First-principles data

Calculations on C4RhSc3 [C2/m, #12] (after r2SCAN structural relaxation, unit cell with c < a < b) with r2SCAN + Boltzmann transport with a constant mean free path (remark: this method missed its lab check; so anisotropic that a polycrystal's value can lie far from the mean) yield an apparent charge-carrier density from the modulus of the mean Hall constant at 295 K of 0.482 ×10²² cm⁻³ and a Hall mobility per nanometre of carrier mean free path (T = 295 K) of 3.18 cm²/(V s).
With HSE06, we obtain for a substitutional Mg impurity at the Ga site in monoclinic Ga2O3 (charge 0, spin 1/2, on the Ga site with 6 O at a mean 2.00 Å, about C1 symmetry, nucleus: O with 2 Ga at 1.92 to 2.09 Å and 1 Mg at 2.15 Å, with the most spin) an integrated p spin density inside the atomic PAW sphere of 0.696 electrons.
Calculations on the fourth transition state in the aqueous cleavage of the Si-O bond of Si(OSiH3)2(OH)-OSiH3 (a cluster model of SiO2) by NH2O⁻ (3 further explicit waters, etchant at 1 mol/L, associative path; at this point: Si-O breaks) with ωB97M-V/SMD//B3LYP-D4 yield a Wiberg bond index of the Si–O bond to the leaving group of 0.16, an intrinsic atomic orbital partial charge on the central silicon atom of 1.90 e and a leaving O atom charge (IAO) of -1.05 e.
With scalar-relativistic CCSD(T), we obtain for an isolated neutral Na–Sb atom pair (pair energy minus the sum of the isolated-atom energies, lowest state found) (remark: not checked against measurements) an interatomic potential at 0.2 Å of 10076.6 eV, an interatomic potential at 0.25 Å of 6204.8 eV, an interatomic potential at 0.3 Å of 4110.0 eV, an interatomic potential at 0.35 Å of 2867.8 eV, an interatomic potential at 0.4 Å of 2044.2 eV and an interatomic potential at 0.45 Å of 1473.6 eV.
Calculations on B2H6 adsorbed on hydroxylated wurtzite ZnO(10-10), with 3.0 terminal OH, 3.0 bridging OH and 3.0 H2O per nm² (coverage 0.75 per nm², intact) with HSE06-D3//r2SCAN+rVV10 (remark: not checked against measurements; at best metastable, as a reacted form is lower in r2SCAN+rVV10) yield an E_ads (negative for stable adsorption) of -0.34 eV.
With HSE06 on r2SCAN geometries, we obtain for the metal with the most spin at an O vacancy holding one H (charge 0; with one electron trapped on metals) in a-InGaZnO4 (low density, 4.75 g/cc) (remark: not checked against measurements; a learned potential made the glass; this method's Ga and In couplings were 30 to 70% too small in two measured radicals; the isotropic part lacks core polarization; such forms are almost never the stable ones; some sites may ionize in a larger cell) an isotropic ¹¹⁵In hyperfine coupling (mean over 9 sites where that is In) of 6281 MHz, a lowest ¹¹⁵In Fermi contact hyperfine coupling over 9 sites where the metal in question is In of 4700 MHz, an A_iso(¹¹⁵In) (max. of 9 sites where that metal is In) of 8192 MHz, a scatter (1σ) of the isotropic ¹¹⁵In hyperfine coupling (over 9 sites where that is In) of 1247 MHz, an isotropic ¹¹⁵In hyperfine coupling (mean over the 4 sites where it's bonded to 3 O) of 6800 MHz and an isotropic ¹¹⁵In hyperfine coupling (mean over the 3 sites where it's bonded to 4 O) of 5949 MHz.
With HSE06+rVV10 on r2SCAN+rVV10 geometries, we obtain for Zr (single atom) / free-standing 1L h-BN with one V_B (remark: the same calculation in r2SCAN+rVV10 missed its lab check) an E_bind at the most favourable binding site, free-atom reference, positive when bound of 12.41 eV, an ETS (through-sheet penetration, free atom = 0) of -10.28 eV, a most favorable site energy, adatom on the perfect sheet as reference of -11.30 eV and a transition-state energy for passing through the sheet, relative to an adatom on the pristine sheet of -9.17 eV.
Calculations on Al(CH3CH(CH2)CH3)2Cp/CoAl(110) (Al/Co termination) with rev-vdW-DF2 (remark: this method missed its lab check) yield a formation energy E_f with respect to Al(CH3CH(CH2)CH3)2Cp(g) of -3.00 eV and a formation energy (reference species: Al(s), CH4(g), H2(g)) of 7.89 eV.